Calculated properties

cubic perovskite SrNbO3, thickness: 50 / FDTD / share of daylight passed: 72.3 % / share of sunlight's power passed: 49 % / selectivity: 1.48
KMoO3 (space group Pm-3m), thickness: 50 / FDTD / share of daylight passed: 72.2 % / share of sunlight's power passed: 44.8 % / selectivity: 1.61